{"compound": "InGaZnO4 in the amorphous state", "system": "Ga atom (bonded to 5 O; 2.46 Å from the defect) at interstitial H (charge -1; as a hydroxyl; nearest metals Ga at 2.4 Å, Ga at 2.5 Å, Zn at 2.8 Å, Ga at 2.9 Å and Ga at 3.1 Å)", "method": "LAK on r²SCAN geometries", "remark": "such values missed their lab check; a learned potential made the glass; metals trap two of the electrons, and in HSE06 such forms are almost never as stable as charge +1", "⁷¹Ga quadrupole coupling constant (C_Q) [MHz]": -18.3}